DFT results

| Compound | System | Method | Remark | Internuclear distance of the oxygen-silicon bond [angstrom] | Length of the O-Zr bond to the adsorbed species [angstrom] |
|---|---|---|---|---|---|
| a-SiO2 (4.1 OH/nm²) | surface O atom (bonded to Si, and to Zr of the adsorbate; 0.5 Å below the adsorbate-free surface's top heavy atom; one of 3 alike) beside the adsorbed product of the step O-H* + (O)2ZrCl2* → (O)3ZrCl* + HCl (earlier: ZrCl4 binds at O-H and loses Cl as HCl, then the grafted group loses Cl as HCl to another O-H), adsorbate coverage of 0.69 per nm² | r2SCAN+rVV10 | one small patch, and a learned potential made the glass; the surface is metastable, as it has a lower form; the product may have lower forms | 1.63 | 1.99 |